Simulation summary

| Formula | Space group | System | Functional | Remark | Result |
|---|---|---|---|---|---|
| InGaZnO4 | P2/m | Hf on In's site next to a vacancy of Ga, Ga and Zn ordered in rows, charge -2, on the In site with 6 O at 2.15 to 2.21 Å, atom: O with 1 Hf at 1.97 Å and 2 In at 2.12 to 2.15 Å, 2.0 Å from the defect | r2SCAN ΔSCF | such values missed their lab check | ΔE_B(O 1s) relative to the same site in the perfect lattice -1.25 eV; ΔE_B(O 1s) relative to the perfect-crystal O site average -1.36 eV; initial-state contribution to the O 1s core-level shift relative to the same site in the perfect crystal -1.38 eV; final-state contribution to the O 1s core-level shift relative to the same site in the perfect crystal 0.13 eV |
| amorphous 1:1:2 indium-gallium-zinc oxide | - | O atom (neighbours Ga at 1.86 Å (which has 4 O), Zn at 1.91 Å (4 O), In at 2.13 Å (3 O); 3.41 Å from the defect) at an O vacancy (charge 0; the missing O was bonded to 1 In, 1 Ga and 2 Zn; nearest metals In at 1.5 Å, Zn at 2.2 Å, Zn at 2.3 Å, Ga at 2.7 Å and Zn at 3.5 Å) | HSE06 ΔSCF on r2SCAN geometries | not checked against measurements; a learned potential made the glass | O 1s BE shift vs. mean O BE of the defect-free film -0.49 eV |
| amorphous 4:2:3 indium-gallium-zinc oxide | - | O atom (neighbours Zn at 1.89 Å (which has 4 O), In at 2.07 Å (4 O), In at 2.15 Å (6 O); 2.56 Å from the defect) at interstitial H (charge -1; as H on metal; nearest metals In at 1.8 Å, In at 2.0 Å, Ga at 2.8 Å, Zn at 3.3 Å and Zn at 3.4 Å) | LAK ΔSCF on r2SCAN geometries | not checked against measurements; a learned potential made the glass; usually not the lowest form at this charge; includes a lasting rearrangement of the glass; without the cell's charged background, about 0.2 eV higher per unit of positive charge | O 1s BE shift vs. mean O BE of the defect-free film -0.42 eV |
| (101) surface of α-cristobalite SiO₂ with a single-silanol density of 4.9 nm⁻² | - | O atom (in C4H10AlO4; bonded to 2 O) of the adsorbed product of the step O-AlMe(OiPr)* + O3 → O-Al(OiPr)(CH2-OOOH)* (earlier: AlMe2(OiPr) monomer binds at O-H and loses Me as CH4), coverage 0.61 per nm² | HSE06 ΔSCF on r2SCAN+rVV10 geometries | not checked against measurements; the product may have lower forms; less sure, as electrons probably drifted into a level that the hole pulls down | core-level O 1s binding-energy shift (relative to O bonded to 2 O in gaseous O3) -6.09 eV |
| beta-Ga₂O₃ | C2/m, monoclinic | defect pair of a silicon-for-gallium substitution and a vacant gallium site, charge -2, on the Ga site with 4 O at 1.84 to 1.87 Å, atom: O with 1 Si at 1.75 Å and 2 Ga at 1.95 Å, 1.7 Å from the defect | HSE06 ΔSCF on r2SCAN geometries | such values missed their lab check | ΔE_B(O 1s) relative to the same site in the perfect lattice -0.88 eV; ΔE_B(O 1s) relative to the perfect-crystal O site average -1.12 eV |
| amorphous 5:1:3 indium-gallium-zinc oxide | - | O atom (neighbours Ga at 1.89 Å (which has 4 O), Zn at 2.02 Å (4 O), In at 2.24 Å (6 O), In at 2.35 Å (5 O); 3.54 Å from the defect) at an O vacancy holding one H (charge +1; as H on metal; the missing O was bonded to 3 In and 1 Zn; nearest metals Zn at 1.6 Å, In at 2.1 Å, In at 2.6 Å, Zn at 3.0 Å and In at 3.0 Å) | r2SCAN ΔSCF | not checked against measurements; a learned potential made the glass; without the cell's charged background, about 0.2 eV higher per unit of positive charge | O 1s BE shift vs. mean O BE of the defect-free film 0.09 eV |
| orthorhombic Hf₀.₅Zr₀.₅O₂(100) film on an amorphous Al₂O₃ substrate | - | O atom (bonded to 2 Hf at 2.08 to 2.22 Å and 2 Zr at 2.10 to 2.44 Å; 2.8 Å into the orthorhombic Hf0.5Zr0.5O2 from the interface) in a stack | PBEsol ΔSCF on HSE06 geometries | atoms' shifts narrowly missed their lab check; one small model of the interface; the alloy is an ordered stand-in | O 1s binding energy minus its mean value inside the orthorhombic Hf₀.₅Zr₀.₅O₂ 0.05 eV; initial-state part of the O 1s shift (relative to the mean line inside the orthorhombic Hf0.5Zr0.5O2) 0.00 eV; final-state (screening) part of the O 1s shift (relative to the mean line inside the orthorhombic Hf0.5Zr0.5O2) 0.05 eV |
| m-HfO₂(001) on a-SiO₂ | - | O atom (bonded to 3 Si at 1.77 to 1.81 Å; 4.0 Å from the defect's centre; 4.0 Å into the amorphous SiO2 from the interface) at an O vacancy (charge +2; 3.5 Å into the amorphous SiO2 from the interface) in a stack | PBEsol ΔSCF on HSE06 geometries | atoms' shifts narrowly missed their lab check; one small model of the interface; includes a wider rearrangement of the stack; atoms move off their sites; not converged with the cell's size | O 1s CLS vs. the same atom with the defect absent 2.32 eV; O 1s initial-state shift referenced to the same atom without the defect 2.60 eV |
| SiO2 on Si(001) | - | O atom (bonded to 1 Si at 1.64 Å and 1 As at 1.80 Å with an angle of 134°; bonded to the added As; 1.9 Å into the amorphous SiO2 from the interface) at a Si dangling bond (backed by three O) with As in place of the Si (charge 0; 3.0 Å into the amorphous SiO2 from the interface) in a stack | PBEsol ΔSCF on HSE06 geometries | atoms' shifts narrowly missed their lab check; one small model of the interface | O 1s core-electron binding energy shift (ΔCEBE), zeroed at the interior average of the amorphous SiO₂ film without the defect -1.14 eV; O 1s initial-state shift with respect to the average binding energy in the interior of the amorphous SiO₂ without the defect 0.02 eV; O 1s final-state shift, referenced to the mean peak position in the interior of the pristine amorphous SiO₂ -1.16 eV |
| amorphous In-Zn-O with In:Zn = 1:5 | - | O atom (of a hydroxyl; neighbours Zn at 1.98 Å (which has 4 O), Zn at 2.00 Å (4 O), Zn at 2.13 Å (4 O); H at 0.968 Å; 0.97 Å from the defect) at interstitial H (charge +1; as a hydroxyl; nearest metals Zn at 2.5 Å, Zn at 2.5 Å, Zn at 2.6 Å, Zn at 2.7 Å and Zn at 2.8 Å) | LAK ΔSCF on r2SCAN geometries | a learned potential made the glass; includes a lasting rearrangement of the glass; without the cell's charged background, about 0.2 eV higher per unit of positive charge | O 1s BE shift vs. mean O BE of the defect-free film 2.64 eV |